At the vdW-DF-C09 level, the (010) surface of HfZr2TiN2 (space group Amm2) (7.7 Å film) shows an electronic density of states near the Fermi level (within about 0.2 eV) of 0.880 states/eV per atom.